Relaxed structures from a DFT study of the reaction SiH3CH3* → SiH2CH3* + H* on Si-terminated C54-TiSi2(111) precovered with 5.9 I per nm²

They can include metastable forms and reference structures, such as a clean host or a free molecule. Learned potentials proposed many of the starting structures, and made any amorphous part.

A slab (I8Si48Ti24), relaxed in rev-vdW-DF2 with the first 30 atoms held:
80
Lattice="11.8869 0 0 -3.2621 11.4608 0 0 0 25" pbc="T T F"
Si 0.07 2.651 6
Si 6.014 2.651 6
Si 2.945 6.471 6
Si 8.889 6.471 6
Si -0.123 10.292 6
Si 5.82 10.292 6
Si 3.042 1.896 6.934
Si 8.986 1.896 6.934
Si -0.026 5.716 6.934
Si 5.917 5.716 6.934
Si 2.849 9.536 6.934
Si 8.792 9.536 6.934
Ti 5.072 0.384 7.256
Ti 11.016 0.384 7.256
Ti 2.004 4.204 7.256
Ti 7.947 4.204 7.256
Ti -1.065 8.024 7.256
Ti 4.879 8.024 7.256
Ti -0.968 3.448 8.19
Ti 4.975 3.448 8.19
Ti 1.907 7.269 8.19
Ti 7.85 7.269 8.19
Ti -1.162 11.089 8.19
Ti 4.782 11.089 8.19
Si 1.062 1.936 8.512
Si 7.005 1.936 8.512
Si 3.937 5.757 8.512
Si 9.88 5.757 8.512
Si 0.868 9.577 8.512
Si 6.812 9.577 8.512
Si 4.004 1.221 9.45
Si 9.913 1.228 9.441
Si 0.886 5.02 9.444
Si 6.866 5.045 9.445
Si -2.194 8.852 9.445
Si 3.798 8.864 9.443
Si 2.883 3.457 9.726
Si 8.862 3.465 9.711
Si -0.184 7.277 9.713
Si 5.793 7.288 9.738
Si 2.73 11.108 9.711
Si 8.637 11.123 9.726
Si 5.929 2.685 10.518
Si 2.86 6.541 10.502
Si -0.207 10.342 10.487
Si -0.011 2.667 10.645
Si 8.781 6.513 10.574
Si 5.731 10.323 10.582
Ti 2.047 1.135 11.075
Ti 7.932 1.141 11.116
Ti -1.084 4.97 11.119
Ti 4.871 4.98 11.104
Ti 1.796 8.806 11.067
Ti 7.747 8.79 11.171
Ti 7.838 4.31 11.868
Ti 4.985 0.41 11.953
Ti 10.954 0.443 11.989
Ti 1.86 4.132 12.004
Ti -1.145 7.978 11.987
Ti 4.76 8.098 11.977
Si 9.752 2.696 12.158
Si 6.699 6.546 12.181
Si -2.219 10.311 12.221
Si 3.687 10.361 12.151
Si 3.855 2.668 12.315
Si 0.857 6.485 12.254
Si 3.197 6.188 12.842
Si 0.12 10.091 12.829
Si 6.217 2.623 12.871
Si 8.875 6.565 13.138
Si 5.871 10.455 13.129
Si -0.141 3.113 13.258
I 0.421 0.012 14.554
I 2.899 3.466 14.731
I -0.043 7.381 14.689
I 4.147 7.546 14.813
I 1.436 11.246 14.838
I -0.949 3.527 15.636
I 8.135 6.723 15.585
I 5.397 10.956 15.615
